First-principles data

| Compound | Symmetry | Case | Functional | Remark | Mean electronic relative permittivity | Long-wavelength refractive index (mean over directions) |
|---|---|---|---|---|---|---|
| CsAuSe3 | C2/c | +2.4% shear strain between [001] and [010] | DFT-PBEsol | doubtful | 8.642 | 2.940 |